Simulation summary

InN, palladium in an interstitial position (Pdᵢ) | HSE | minimum Pd–N interatomic distance in charge state +2 2.26 Å | minimum Pd–N interatomic distance in charge state +1 1.98 Å